Simulation summary

We ran DFT (LDA) on a V3CN2(10-10) slab [P-3m1, #164] (10.1 Å film) and found that its calculated electronic band gap is 0.00 eV.